When an O vacancy with 2 N in place of 2 O beside it near the interface of amorphous Al2O3 on amorphous InGaZnO4 (0.7 Å into the amorphous InGaZnO4 from interface 2) is calculated with HSE06 (remark: one site in one model; a lower structure may be missing; includes a wider rearrangement of the stack; an unsure charge correction; not checked against measurements), the passivation reaction energy (negative if exothermic) exchanging atoms with N2 molecules and O2 molecules (Fermi level at mid-gap of amorphous InGaZnO4) is 5.60 eV.

When the reaction cyclo[CH(O)CH2CH2CHCHCH]* + O* → cyclo[CCH(O)CH2CH2CHCH]* + OH* on Ru(10-11) is calculated with rev-vdW-DF2, the C-H distance in the transition state (breaking bond) is 1.46 Å, the H-O distance in the transition state (forming bond) is 1.32 Å, the magnitude of the transition state's imaginary frequency (rigid slab) is 1620 cm-1, the net Bader charge on the adsorbate in the transition state is -1.49 e and the zero-point correction to the forward barrier is -0.15 eV.

When monoclinic (P21/c) HfO2 with Mg on 3.12% of the cation sites and compensating vacancies on 1.56% of the O sites (clamped to the polar phase's (001) plane at -1% biaxial strain, in its own lowest orientation, one quasi-random Hf31MgO63 cell) is calculated with r2SCAN (remark: not checked against measurements), the energy relative to the polar Pca21 film is -50.5 meV per formula unit.

We ran transition-state theory on rev-vdW-DF2 on r²SCAN+rVV10 geometries on one Xe atom in P2O5-SiO2 glass with an atomic ratio Si:P of 8:1 (model composition Si32P4O74) (remark: not checked against measurements; the glass is a bond-switching model; uncertain by an order of magnitude or more; a real film may be far more permeable; in some cells the gas only turns or shifts at the saddle, or counted from a lower form of the glass) and found that its log10 of the permeability in mol/(m s Pa) (dilute gas, 25 °C, median over 5 cells) is -54.6, its log10 of the permeability in mol/(m s Pa) (dilute gas, 200 °C, median over 5 cells) is -39.8, its log10 of the permeability in mol/(m s Pa) (dilute gas, 400 °C, median over 5 cells) is -32.3 and its log10 of the permeability in mol/(m s Pa) (dilute gas, 900 °C, median over 5 cells) is -24.7.

We ran r2SCAN on a Ga atom (bonded to 5 O at 1.84 to 2.05 Å) in amorphous InGaO_x (In/Ga = 1/5) (melt-quench model no. 2, without defects) (remark: such values missed their lab check; a learned potential made the glass) and found that its quadrupole coupling C_Q of ⁷¹Ga is 18.3 MHz and its field-gradient asymmetry η is 0.62.

When the polar o-phase of HfO2 (Pca2₁) (film orientation (101), biaxial strain -1%, domain state: single, tensor axes: 1 = long axis, 3 = P direction from the fluorite reference) is calculated with LDA (remark: not checked against measurements), the piezoelectric constant e33 is -1.59 C/m², the piezoelectric constant e31 is -1.19 C/m², the piezoelectric constant e32 is -1.48 C/m², the piezoelectric constant e15 is -0.15 C/m² and the piezoelectric constant e24 is 0.70 C/m².

We ran r²SCAN-D4//PBE0-D3(BJ) on the gas-phase reaction Ir(hfac)(cod) → Ir(cod) + hfac (cod: 1,5-cyclooctadiene, hfac: hexafluoroacetylacetonato) (remark: not checked against measurements) and found that its bond dissociation enthalpy at 298 K is 523.9 kJ/mol.

When CCCC* → CCC* + C* on Al-terminated Al3Ta(110) is calculated with r²SCAN+rVV10//rev-vdW-DF2 (remark: the same calculation in rev-vdW-DF2 missed its lab check), the activation barrier from the adsorbed reactant is 1.41 eV.

When the gas-phase ion-pair formation e⁻ + ZnEt(CF3) → Zn(CF3)⁻ + C2H5⁺ + e⁻ is calculated with ωB97M-V//ωB97X-D3(BJ) (remark: not checked against measurements), the thermochemical threshold energy at 0 K is 9.12 eV.

When K3Au5Pb in Imma (r2SCAN structure, axes a < c < b) is calculated with r²SCAN with spin–orbit coupling + Boltzmann transport with a constant mean free path (remark: the same calculation in r2SCAN missed its lab check; so anisotropic that a polycrystal's value can lie far from the mean), the apparent carrier density from the size of the mean Hall coefficient at 295 K is 0.162 ×10²² cm⁻³ and the Hall mobility at 295 K per nm of mean free path is 7.09 cm²/(V s).

We ran transition-state theory on rev-vdW-DF2//r²SCAN+rVV10 on the reaction SiMe3(NMe2) → C5H14NSi* + H* (by C-H scission, on the surface's metal atoms; SiMe3(NMe2) = (dimethylamino)trimethylsilane) on W(110) with a (2×1) overlayer of 0.5 ML O in threefold hollow sites (1.13 nm² periodic slab, gas held at 10 Pa) (remark: this method missed its lab check on sticking probabilities; a lower path may exist) and found that its Arrhenius activation energy of the reaction from the adsorbed state (250 °C) is 0.20 eV, its log10 of the rate constant of the reaction from the adsorbed state in s⁻¹ (250 °C) is 11.6, its log10 of the reverse rate constant in s⁻¹ (250 °C) is 11.9 and its log10 of the reaction probability per collision (250 °C) is -0.6.

We ran ωB97M-V//ωB97X-D3(BJ) on the dipolar dissociation (DD) channel e⁻ + TaFCl4 → Cl⁻ + [TaFCl3]⁺ + e⁻ (gas phase) (remark: not checked against measurements) and found that its thermochemical threshold energy at 0 K is 7.49 eV.

We ran RPBE-D3//r²SCAN+rVV10 on Mo(NMe2)4 adsorbed on amorphous SiO2 with 4.1 F per nm² (coverage 0.69 per nm², reacted: 1 of its N on 1 Si, its Mo on 2 O, inserted into a surface bond, and in the surface 1 Si-O bond opened) (remark: not checked against measurements; one small patch, and a learned potential made the glass; the surface is metastable, as it has a lower form; other products may be lower) and found that its reactive adsorption energy from the gas (negative if exothermic) is -0.67 eV.

We ran ωB97M-V/SMD//B3LYP-D4 on the second transition state in the aqueous cleavage of the Ge-Ge bond of Ge(OH)2-Ge on an edge of a ten-atom cage cut from germanium and capped with H, as on a (100) face (a cluster model of germanium) by HF (3 further explicit waters, etchant at 1 mol/L, associative path; at this point: Ge-Ge breaks) and found that its Ge-Ge Wiberg bond order (bond to the leaving group) is 0.10, its intrinsic atomic orbital charge on the central Ge is 1.34 e and its intrinsic atomic orbital charge on the leaving Ge is -0.39 e.

We ran PW6B95-D3(BJ)//ωB97X-D3(BJ) on the gas-phase protolysis Rh(acac)(cod) + HI → Rh(cod)I + Hacac (Hacac: acetylacetone (enol), acac: acetylacetonate, cod: 1,5-cyclooctadiene) (remark: the same calculation in ωB97M-V missed its lab check on activation energies; the saddle lies below the separated products) and found that its activation enthalpy at 298 K (from separated reactants, singlet path) is 7.0 kJ/mol.

When H⁺ release from aqueous [Ga(C3H2O4)(H2O)4]⁺ to form dissolved [Ga(C3H2O4)(OH)(H2O)3] (ligand, in any protonation state: malonate) is calculated with ωB97M-V/SMD//B3LYP-D4 with 12 explicit outer waters plus a DLPNO-CCSD(T) correction found without them (remark: the same calculation in ωB97M-V/SMD missed its lab check; the method's mean absolute error on like measurements is 1.9 log units), the pKa at 25 °C is 5.2.

We ran ωB97M-V//PBE0-D3(BJ) on the gas-phase reaction BiH2(NEtMe) → BiH2(NHMe) + C2H4 (remark: not checked against measurements) and found that its activation enthalpy at 298 K (one step) is 253.9 kJ/mol, its Gibbs energy of activation at 298 K and 1 bar (one step) is 254 kJ/mol, its Gibbs energy of activation at 500 K and 1 bar (one step) is 254 kJ/mol and its Gibbs energy of activation at 700 K and 1 bar (one step) is 254 kJ/mol.

We ran RPBE on Sb substituting for Si at the (011) twin boundary in MnP-type NiSi (one solute atom per 0.66 nm²) (remark: not checked against measurements) and found that its Rice-Wang change in the work of separation per solute atom (negative if embrittling) (solute at its most stable site on either fracture surface) is -1.97 eV.

We ran DD-PBE0 on HSE06 geometries on interstitial Ta in beta-Si3N4 in P63/m (charge +1, spin 1, about S6 symmetry, nucleus: Si with 4 N at 1.71 to 1.77 Å, 2.82 Å from the atom with the most spin, mean of 6 alike) (remark: the isotropic part lacks core polarization) and found that its isotropic ²⁹Si hyperfine coupling a is 0.71 MHz and its axial ²⁹Si hyperfine coupling b (A∥ = a + 2b) is -0.48 MHz.

When orthorhombic Te2W in Pmn21, #31 (r2SCAN-optimized geometry with lattice parameters a < b < c) is calculated with r²SCAN + Boltzmann transport with a constant mean free path (remark: this method missed its lab check; without dispersion, so weakly bound layers or chains may lie too far apart; its Fermi surface is small, so slight doping could change this greatly; the bands' parts of the mean Hall coefficient nearly cancel, so unequal scattering could change even its sign; so anisotropic that a polycrystal's value can lie far from the mean), the ordinary weak-field Hall coefficient at 295 K (negative if electron-like) (field along a) is -5.20 ×10⁻¹⁰ m³/C, the ordinary weak-field Hall coefficient at 295 K (negative if electron-like) (field along b) is -86.7 ×10⁻¹⁰ m³/C, the ordinary weak-field Hall coefficient at 295 K (negative if electron-like) (field along c) is -56.3 ×10⁻¹⁰ m³/C and the ordinary weak-field Hall coefficient at 295 K (negative if electron-like) (averaged over directions) is -49.4 ×10⁻¹⁰ m³/C.

When a vertical heterostructure of bottom MoSe2 (AbA), middle WSe2 (BcB) and top MoSe2 (AbA) monolayers (stacking notation starts at the bottom, capitals mark anions, common in-plane lattice imposed on the layers) is calculated with rev-vdW-DF2 (remark: not checked against measurements), the lattice constant is 3.296 Å, the interlayer binding energy (per interface) is 22.37 meV/Å², the electrostatic potential step (vacuum above minus below) is 0.0 mV and the out-of-plane 2D polarization (positive upward) is 0.000 pC/m.

When the reaction MoCl5 → MoCl4* + Cl* at a full inhibitor layer of dichlorodimethylsilane (bound by SiMe2Cl2 + H* → SiC2H6Cl* + HCl; 3.6 per nm²), less one molecule per cell, on a-Al2O3 with an OH site density of 7.2 sites/nm² (1.11 nm² supercell) is calculated with r²SCAN+rVV10 (remark: one patch of a glass that a learned potential made; the slab has a lower form), the Bader charge of the reacting Al atom at the transition state is 2.59 e, the Bader charge of the reacting O atom at the transition state is -1.61 e, the Bader charge of the reacting Mo atom at the transition state is 2.09 e and the Bader charge of the reacting Cl atom at the transition state is -0.57 e.

We ran ωB97M-V//ωB97X-D3(BJ) on the gas-phase ion-pair formation e⁻ + Ir(Me-amd) → Ir⁻ + Me-amd⁺ (rearranged) + e⁻ (Me-amd: N,N'-dimethylacetamidinato) (remark: not checked against measurements) and found that its thermochemical threshold energy at 0 K is 9.71 eV.

We ran r²SCAN+rVV10 on wurtzite-type Al0.67Sc0.33N with magnesium substituted on 8.33% and titanium on 8.33% of the cation sites (0 GPa, Al24Sc16Ti4Mg4N48 quasirandom supercell, single configuration) and found that its static permittivity perpendicular to c (at fixed strain) is 10.11 and its static permittivity along c (at fixed strain) is 15.74.